Computed values

When K2TlVSe4 [I-42m] (+2% uniaxial strain along [001]) is calculated with DFT-r2SCAN (remark: without LO-TO splitting), the top zone-centre optical mode is 372 1/cm.
When Ga$_{2}$Ir$_{4}$ZrHf [Cmmm] is calculated with DFT-r2SCAN, the theoretical density is 15.59 g/cc, the mean NN distance is 2.751 Å, the cell parameter a is 5.931 Å, the unit-cell parameter b is 7.135 Å, the c-axis length is 5.931 Å and the mean separation ⟨d⟩ between hafnium and its 12 closest neighbors is 2.821 Å.